Calculated properties

rev-vdW-DF2 run on MnCl2 (space group P-3m1) (remark: not the ground state; without LO-TO splitting) finished: maximum zone-center phonon frequency (no LO-TO splitting) = 247 cm^-1 [experiment: MnCl2 (R-3m): highest zone-centre phonon = 234.5 cm⁻¹ (298 K, A1g mode, Raman)]
PET-OMat-S (machine-learned potential) run on Li₂TaSbO₆ (space group R3, no. 146) (remark: without LO-TO splitting) finished: maximum zone-center phonon frequency (no LO-TO splitting) = 830 cm^-1
PBE+D3(BJ) run on B2 AuCd (space group Pm3̄m, no. 221) (remark: without LO-TO splitting) finished: maximum zone-center phonon frequency (no LO-TO splitting) = 127 cm^-1
GFN1-xTB (tight binding) run on C, sheet, -2% uniaxial strain in its plane, at right angles to a shortest lattice vector (remark: without LO-TO splitting) finished: maximum zone-center phonon frequency (no LO-TO splitting) = 1558 cm^-1